{"compound": "TiMoPt4Ag2", "space_group": "P-4m2", "method": "r2SCAN meta-GGA", "E_f [eV per atom]": -0.18}